formula & symmetry & case & functional & remark & result \\
\hline
Ru(0001), with a quarter layer of O in hcp hollows (2×2) & - & surface Ru atom (bonded to O and 9 Ru, and to Cl of the adsorbate; 1.1 Å below the adsorbate-free surface's top heavy atom; one of 6 alike) beside reacted GaCl3 (split into ClGa (on Ru) and 2 × Cl (on Ru)), coverage 0.99 per nm² & r²SCAN ΔSCF on r²SCAN+rVV10 geometries & its lab check passed, but had no case like this; other products may be lower & Fermi-referenced Ru 3d5/2 XPS binding energy calibrated to a single measured peak 280.25 eV; ruthenium 3d5/2 core-electron binding energy shift (ΔCEBE) from the same level in the substrate 0.26 eV; initial-state component of the Ru 3d5/2 binding energy shift with respect to the substrate line 0.30 eV; Ru 3d5/2 final-state shift vs. the substrate line -0.04 eV \\
Nb at the coincidence boundary between Mo (110) and TiN (001) & - & A = 0.84 nm² per solute, coincidence lattice of 12:10 surface meshes, azimuthal rotation 26.2°, TiN strained by -1.9% and -4.1% & RPBE & the same calculation in r2SCAN missed its lab check; an idealized interface, with no sites tried inside the TiN; the fracture surfaces are metastable & change in ideal work of separation per segregant atom, Rice-Wang thermodynamic model, segregant on the TiN fracture surface (negative if embrittling) 4.49 eV \\
InF$_{3}$ bulk phase & R-3c & etch reaction InF3(s) + 2 Hacac(g) → InF(acac)2(g) + 2 HF(g) & rev-vdW-DF2//r²SCAN+rVV10 & only r2SCAN+rVV10 has a lab check's verdict & overall energy of reaction per atom etched 1.89 eV \\
otherwise clean Si(001)-2×1, strained by +3.0% in its plane & - & reaction SiH2Cl* → SiH2* + Cl* (decomposition of an adsorbed fragment; the group's Cl moves to a surface Si atom that is three or more bonds from its site, and its Si atom bonds to a surface Si atom that is two bonds from its site) at the two atoms of one dimer (Si-SiH2Cl and Si-Cl), 2.51 nm² cell & r²SCAN+rVV10 & a bare dimer is flat rather than buckled in some state; on this stretched face a flat dimer may be lower & zero-point correction to the activation barrier (from an intermediate) -0.03 eV \\
amorphous indium gallium zinc oxide with an atomic ratio of In:Ga:Zn = 3:1:1 & - & O atom (bonded to 3 In and 1 Zn at 2.01 to 2.15 Å), undefected host, quenched structure no. 4 & LAK on r²SCAN geometries & such values missed their lab check; a learned potential made the glass & ¹⁷O quadrupole coupling C_Q (eQV_zz/h) -1.31 MHz \\
adsorbate-free Mo (110) facet & - & C atom (bonded to O and Ru, and to 3 Mo of the surface; one of 3 alike) of intact adsorbed tricarbonyl(1,3-cyclohexadiene)ruthenium, adsorbed at a surface density of 0.89 × 10¹⁴ per cm² & r²SCAN+rVV10 & - & length of the C–O bond 1.34 Å; length of the C–Ru bond 2.01 Å; shortest C(adsorbate)–Mo(surface) bond length 2.17 Å; longest C–Mo bond length to the surface 2.32 Å; height above the topmost non-hydrogen atom of the adsorbate-free surface 1.4 Å \\
reaction of [Ru(H$_{2}$O)$_{6}$]²⁺ with NO$_{3}$⁻ in water to give [Ru(NO$_{3}$)(H$_{2}$O)$_{5}$]⁺ and H$_{2}$O & - & ligand, in any protonation state: nitrate & ωB97M-V/SMD//B3LYP-D4 with no outer waters & this method missed its lab check; the method's mean absolute error on like measurements is 8.1 log units & lg K for complex formation at 25 °C 4.3; standard-state reaction Gibbs free energy (25 °C) -24.5 kJ/mol \\
a Si dangling bond (backed by two C and one N) near the interface of nitrided SiO2 on 4H-SiC(11-20) & - & 0.6 Å into the 4H-SiC from interface 1, total charge 0, reaction: Si• + H2 → Si-H + H & LC-ωPBE + transition-state theory with a kT/h prefactor & one path at one site in one model; the same calculation in HSE06 missed its lab check & log10 k$_{f}$ (k$_{f}$ in s⁻¹, ZPE-corrected) at 125 °C 7.6; log10 k$_{f}$ (k$_{f}$ in s⁻¹, ZPE-corrected) at 400 °C 10.0 \\